Simulation summary

* an O dangling bond (backed by one Al) near the interface of amorphous Al2O3 on monolayer WSe2, 1.0 Å into the amorphous Al2O3 from interface 2: HSE06+D3(BJ) (remark: one site in one model; the defect moves or rebonds away from this site) spin-only total magnetic moment of the supercell, charge state -1 0.00 Bohr magnetons, O–Al bond length, the shortest bond of the O atom, in charge state -1 1.738 angstrom, IAO atomic charge of O for the defect in charge state -1 -0.99 e
* Si dangling bond (backed by three C) with added H near the interface of nitrided SiO2 on the polar faces of 4H-SiC, 0.7 Å into the 4H-SiC from interface 1, the Si face, (0001), of 4H-SiC against nitrided SiO2: r²SCAN (remark: one site in one model; a lower structure may be missing; the same calculation in HSE06 missed its lab check) energy of the passivation reaction with atoms taken from or returned to H$_2$ molecules, for a Fermi level in the middle of the 4H-SiC band gap (negative when exothermic) -1.55 eV
* isolated neutral Ti–I atom pair, lowest electronic state found, positive if the I end is positive: scalar-relativistic r2SCAN dipole moment at a separation of 0.6 Å -1.05 D, dipole moment at a separation of 0.7 Å -3.42 D, dipole moment at a separation of 0.8 Å -2.67 D, dipole moment at a separation of 0.9 Å -2.32 D, dipole moment at a separation of 1 Å -0.88 D, dipole moment at a separation of 1.1 Å 0.22 D
* gas-phase dissociative electron attachment e⁻ + SnMe3(SiH3) → SnMe3 + SiH3⁻: B2GP-PLYP-D3(BJ)//ωB97X-D3(BJ) (remark: not checked against measurements) reaction threshold energy from thermochemistry at 0 K 1.64 eV
* amorphous HfO$_2$ with 6.7 OH/nm², reaction O-[C6H15Si]* + HfCp(NMe2)3 → O-Hf(C5H5)(NMe2)2* + [C6H15Si]NMe2 (HfCp(NMe2)3 = (cyclopentadienyl)tris(dimethylamido)hafnium) at a full inhibitor layer of butyl(dimethylamino)dimethylsilane (bound by SiMe2(nBu)(NMe2) + H* → SiC6H15* + C2H7N; 2.5 per nm²), less one molecule per cell,, 1.19 nm² cell, gas at 10 Pa: transition-state theory on HSE06-D3(BJ)//r2SCAN+rVV10 (remark: not checked against measurements; from a constrained structure, not a true saddle; one patch of a glass that a learned potential made; the final products' energy is unknown; with estimated vibrations) log10 of net reaction events per site per second at 150 °C, disregarding competing reactions -39.7, log10 of net reaction events per site per second at 250 °C, disregarding competing reactions -33.3, log10 of net reaction events per site per second at 350 °C, disregarding competing reactions -28.9
* bilayer of WSSe (S-W-Se from the bottom) on WSSe (Se-W-S from the bottom) in AbA BaB stacking, sites lettered from the bottom, anions in capitals: rev-vdW-DF2 (remark: not checked against measurements) valence band edge E$_v$ relative to the vacuum above the top surface -4.782 eV, conduction band edge with respect to the vacuum level above the slab -3.662 eV
* the gas-phase reaction ZnCl(OH) → Zn(OH) + Cl: ωB97M-V//PBE0-D3(BJ) bond strength as the dissociation enthalpy at T = 298 K 439.5 kJ/mol, Gibbs free energy of reaction at 298 K and 1 bar 401 kJ/mol, Gibbs free energy of reaction at 500 K and 1 bar 374 kJ/mol, Gibbs free energy of reaction at 700 K and 1 bar 348 kJ/mol
* reaction PH* → H* + P* on Mo/N-terminated β-Mo2N(001): harmonic transition-state theory on RPBE//rev-vdW-DF2 (remark: the saddle is mainly another motion than the bond's breaking) common logarithm of the rate constant of the back reaction in s⁻¹ per site, at 300 °C and unit coverages 5.9
* isolated neutral Cl–Pb atom pair, lowest electronic state found, relative to the separate atoms: scalar-relativistic LDA (remark: not checked against measurements) interaction potential at an internuclear distance of 0.3 Å 8116.2 eV, interaction potential at an internuclear distance of 0.35 Å 5479.6 eV, interaction potential at an internuclear distance of 0.4 Å 3811.4 eV, interaction potential at an internuclear distance of 0.45 Å 2713.2 eV, interaction potential at an internuclear distance of 0.5 Å 1980.4 eV, interaction potential at an internuclear distance of 0.6 Å 1129.1 eV
* c-C5H5(a) → c-[CCHCHCHCH](a) + H(a) on Ru(10-15): RPBE//rev-vdW-DF2 E$_{TS}$ − E$_{IS}$, with the adsorbed reactant as initial state 0.71 eV
* dissociative electron ionisation of isolated BH$_3$(PH$_3$) (products: BH$_3$, PH$_3$⁺, 2 e⁻): r2SCAN-D4//ωB97X-D3(BJ) (remark: not checked against measurements) reaction threshold energy from thermochemistry at 0 K 10.80 eV
* aqueous cleavage of the Ge-O bond of Ge(OH)3-OSiH3 (a cluster model of SiGe's oxide) by water (helped by NH3), 3 further explicit waters, etchant at 1 mol/L, associative path: r2SCAN-D4/SMD//B3LYP-D4 (remark: this method missed its lab check) Gibbs free energy of association of the separated reactants into the reactant complex at 25 °C 10.6 kJ/mol, Gibbs energy of activation for TS1 measured from the separated reactants (Ge-O formation and H transfer, 25 °C) 16.7 kJ/mol, Gibbs free energy change for forming the intermediate adduct from the separated reactants at 25 °C -2.5 kJ/mol, Gibbs free energy of TS2 (Ge–O bond cleavage) relative to the separated reactants at 25 °C 26.7 kJ/mol, G$_{rel}$ of the product complex (25 °C, reference: infinitely separated reactants) 2.9 kJ/mol
* gas-phase dissociation SiH3(OMe) → SiH3 + OCH3: B2GP-PLYP-D3(BJ)//ωB97X-D3(BJ) (remark: not checked against measurements) bond dissociation energy D_0 4.69 eV
* hexagonal Zr$_5$CuSn$_3$ (P6$_3$/mcm), r2SCAN structure: HSE06 + Boltzmann transport with a constant mean free path (remark: not checked against measurements) orbital MR (B ⊥ I, Bλ = 100 T nm, three-axis average) 3.9 %, orbital MR (B ⊥ I, Bλ = 1000 T nm, three-axis average) 62 %, longitudinal orbital magnetoresistance Δρ/ρ at Bℓ = 100 T nm, averaged over three axes 1.5 %, longitudinal orbital magnetoresistance Δρ/ρ at Bℓ = 1000 T nm, averaged over three axes 21 %
* alpha-Al2O3 (R-3c), F on O's site, charge 0, spin 1/2, about C2 symmetry, nucleus: Al with 6 O at 1.86 to 1.99 Å, 3.51 Å from the atom with the most spin, mean of 2 alike: PBEsol on HSE06 geometries (remark: this charge is never the stable one; the isotropic part lacks core polarization) isotropic component of the aluminum-27 hyperfine interaction 29.5 MHz, ²⁷Al anisotropic hyperfine constant b (A∥ = a + 2b) 0.53 MHz
* free-standing Hf$_{0.5}$Zr$_{0.5}$O$_2$ slab (parent phase: polar orthorhombic Pca21, orientation: (110), cation layers: 8), polar axis c, Hf and Zr in alternate planes, with 1 × (O replaced by 2 F) on each face per 37 Å² cell: r2SCAN+rVV10 (remark: not checked against measurements; the k-mesh can miss a band edge) electron affinity from the bulk CBM, averaged over both surfaces 3.74 eV
* Bi adatom on free-standing 1H-MoSe$_2$ monolayer with a MoSe_6 vacancy, one Mo removed with all six nearest Se: RPBE on r2SCAN+rVV10 geometries (remark: the same calculation in r2SCAN+rVV10 missed its lab check; the empty opening is metastable) −ΔE$_{ads}$ at the most stable site, relative to the free atom 5.20 eV, energy at the most stable site relative to an adatom on the pristine sheet -5.24 eV
* dissociative electron capture by gaseous NO$_3$ to give NO$_2$⁻ and atomic oxygen, parent molecule: the neutral radical of the nitrato ligand: CCSD(T)//ωB97X-D3(BJ) (remark: not checked against measurements) reaction threshold energy from thermochemistry at 0 K -0.29 eV
* β-Si$_3$N$_4$ (P6$_3$/m), Ar hopping between interstitial positions, path: the lowest for long-range travel along one line, charge 0: HSE (remark: not checked against measurements) lowest principal value of the migration dipole tensor, P$_{saddle}$ − ⟨P$_{ground}$⟩ with the ground state averaged over its orientations (positive when it dilates the lattice) -0.8 eV, intermediate principal value of the saddle-point elastic dipole tensor relative to the orientation-averaged ground state (positive = expansive) 0.2 eV, largest eigenvalue of ΔP$_{ij}$ = P$_{ij}$(saddle) − ⟨P$_{ij}$(ground state)⟩ averaged over orientations (positive for lattice expansion) 0.2 eV
* silanol-terminated SiO$_2$ (α-cristobalite, (101) face) with 4.9 single ≡Si–OH sites per nm², Si atom (in C3H11HfO3Si; bonded to O and 3 C) of the adsorbed product of the step Hf-O-H* + SiMe3(NMe2) → Hf-O-SiMe3* + HNMe2 (earlier: HfCl4 binds at O-H and loses Cl as HCl, then H2O replaces the grafted group's Cl with OH, releasing HCl (three times)), coverage 0.61 per nm²: HSE06 ΔSCF on r2SCAN+rVV10 geometries (remark: not checked against measurements; the product may have lower forms) Si 2p3/2 core-electron binding energy shift (ΔCEBE) from Si attached to N and 3 C in an isolated Me3SiNMe2 molecule 0.27 eV
* TiO$_2$:Hf (rutile, 1 Hf_Ti in 8 f.u.), (001) film at -2% biaxial strain, space group C2/m, the ideal rutile cell's axes a ≤ b: DFT-LDA (remark: not checked against measurements) a-axis length 4.495 angstrom, lattice parameter b 4.495 angstrom, lattice parameter c 2.996 angstrom, V per formula unit 30.27 Å3, maximum lattice angle deviation from 90° 0.4 deg
* CH$_2$OH* decomposition to HCHO* + H* on the Si termination of C49-TiSi$_2$(021) in the a < c < b cell setting: rev-vdW-DF2 TS O···H distance (bond cleavage) 1.37 angstrom, transition-state imaginary-mode wavenumber with immobile slab atoms, sign dropped 1306 cm-1, net adsorbate charge at the transition state from Bader analysis -1.08 e, ΔZPE‡ (forward) -0.21 eV
* CuAl (C2/m), Al on Cu's site paired with one Cu vacancy, cell with β = 125°: RPBE + transition-state theory with r2SCAN vibrations (remark: the same calculation in r2SCAN missed its lab check on diffusion in compounds; a lower path may exist) log10 D$_d$ ∥ b (defect diffusivity in cm²/s, T = 300 °C) -12.8
* dissociative electron capture by gaseous CF$_2$I to give CFI⁻ and atomic fluorine: B2GP-PLYP-D3(BJ)//ωB97X-D3(BJ) (remark: not checked against measurements) reaction threshold energy from thermochemistry at 0 K 2.54 eV